compound	space group	case	theory	displacement of Ca from the lattice site [Å]
3C-SiC	F-43m	Ca on C's site, charge +3, 1 unpaired electron, Ca relaxed off the site	r²SCAN	0.96